DFT results

* cubic K2CuFeCl6 (No. 225): r2SCAN+U energy above hull 45 meV/atom, density 2.92 g/cm³